Computed values

compound  symmetry  functional  remark  result
Amm2 BaTiO3(100) on R-3 La4Ti3O12(10-14)  -  r2SCAN+rVV10  -  work of separation per unit area 1.62 J m⁻²; minimum interfacial distance 1.79 Å
InSe(0001) [P6_3/mmc] on top of Ta3N5(001) [Cmcm]  -  r2SCAN+rVV10  -  work of separation per unit area 0.446 J m⁻²; minimum interfacial distance 2.95 Å; interface dipole Δ -0.425 eV
CaO(100) [Fm-3m] on top of TiO2(100) [P4_2/mnm], fit 2  -  r2SCAN+rVV10  -  work of separation per unit area 0.397 J m⁻²; minimum interfacial distance 2.63 Å; interface dipole Δ -1.05 eV
GaSe/GeH bilayer  -  r2SCAN+rVV10 with HSE06 band edges  this method failed a lab check: barrier for holes  valence band offset (GeH relative to GaSe) 1.22 eV
ordered In0.25Al0.75N  I-42m  r2SCAN+rVV10  -  heat of formation -1.2 eV/atom
interface of AlGaN (Al content 12.5%) with InGaN (In content 25%) on a (0001) In0.125Ga0.875N substrate  -  HSE06 + spin-orbit coupling  -  conduction band offset (In0.25Ga0.75N relative to Al0.125Ga0.875N) -0.721 eV; computed band gap of Al0.125Ga0.875N 3.25 eV; computed band gap of In0.25Ga0.75N 2.29 eV
Ag(111) [Fm-3m] on top of PbF2(111) [Fm-3m], fit 3  -  r2SCAN+rVV10  this method failed a lab check: work of separation  work of separation per unit area 0.544 J m⁻²
CsRb2YNb2O8  P-3m1  r2SCAN  -  cell volume per atom 19 Å³ per atom
R-3m CdCl2(0001) on P-3m1 Ba5Ta4O15(0001)  -  r2SCAN+rVV10 with HSE06 band edges  -  valence band offset (CdCl2 relative to Ba5Ta4O15) -2.82 eV; conduction band offset (CdCl2 relative to Ba5Ta4O15) -2.31 eV
CsBr(110) [Pm-3m] on top of Cu2O(110) [Pn-3m]  -  r2SCAN+rVV10 with HSE06 band edges  -  valence band offset (CsBr relative to Cu2O) -2.35 eV; conduction band offset (CsBr relative to Cu2O) 1.27 eV
RbF(100) [Fm-3m] on top of MgSiAs2(001) [I-42d]  -  r2SCAN+rVV10 with HSE06 band edges  -  valence band offset (RbF relative to MgSiAs2) -1.90 eV; conduction band offset (RbF relative to MgSiAs2) 4.09 eV
AlC2W2Zr  P6_3/mmc  r2SCAN  -  heat of formation -0.4 eV/atom
interface of SiSn (Sn content 9.375%) with Si on a (001) Si0.75Ge0.25 substrate  -  HSE06 + spin-orbit coupling  -  conduction band offset (Si relative to Si0.90625Sn0.09375) -0.130 eV; valence band offset (Si0.90625Sn0.09375 relative to Si) 0.273 eV; computed band gap of Si0.90625Sn0.09375 0.818 eV; computed band gap of Si 0.961 eV
C4Hf3Ta5  Pmc2_1  r2SCAN  -  shear modulus G 131 GPa; Young's modulus E 330 GPa
MgO(100) [Fm-3m] on top of Cu2CdGeTe4(001) [I-42m], fit 2  -  r2SCAN+rVV10 with HSE06 band edges  -  valence band offset (MgO relative to Cu2CdGeTe4) -2.74 eV; conduction band offset (MgO relative to Cu2CdGeTe4) 3.43 eV
I41/amd TiO2(112) on P-4m2 Ga2AsP(112) [zincblende (110)], fit 2  -  r2SCAN+rVV10 with HSE06 band edges  -  valence band offset (TiO2 relative to Ga2AsP) -3.33 eV; conduction band offset (TiO2 relative to Ga2AsP) -1.49 eV
CaSi electrode on a-HfSiO4  -  r2SCAN with HSE06 band edges  a learned potential made the glass; doubtful  p-type barrier height 5.11 eV
film of Cu(110) [Fm-3m] on In4Sn3O12(001) [P-1]  -  r2SCAN+rVV10 with HSE06 band edges  this method failed a lab check: a barrier's change between two metals on one substrate  n-type barrier height -0.152 eV; p-type barrier height 2.93 eV
ScAl3N4(010) [Cm] [wurtzite (11-20)] on top of 4H SiC(11-20)  -  r2SCAN+rVV10 with HSE06 band edges  -  valence band offset (ScAl3N4 relative to SiC) -1.91 eV; conduction band offset (ScAl3N4 relative to SiC) -0.0120 eV
Au(100) [Fm-3m] on top of SnO(001) [P4/nmm]  -  r2SCAN+rVV10  this method failed a lab check: work of separation  work of separation per unit area 1.17 J m⁻²
RaNdFe2O5  P4/mmm  r2SCAN  4f moments left out  maximum local magnetic moment 3.59 μB; saturation magnetization 0.00 T; min(E_non-FM) − E_FM -163 meV per magnetic atom
HfO2(10-1) [P2_1/c] on top of Rb2PtCl6(110) [Fm-3m]  -  r2SCAN+rVV10  -  work of separation per unit area 0.537 J m⁻²; minimum interfacial distance 2.68 Å; interface dipole Δ 0.746 eV
ZnO(10-10) [P6_3mc] on top of CaSnO3(01-12) [R-3]  -  r2SCAN+rVV10 with HSE06 band edges  -  valence band offset (ZnO relative to CaSnO3) 1.20 eV; conduction band offset (ZnO relative to CaSnO3) -1.08 eV
V(110) on a Sr-terminated SrHfO3(010) (orthorhombic perovskite structure) substrate  -  r2SCAN+rVV10  this method failed a lab check: a work of adhesion's change between two substrates  interface separation energy 1.50 J m⁻²; work of adhesion (lesser of the work of separation and twice the metal surface energy) 1.50 J m⁻²; contact angle 119 degrees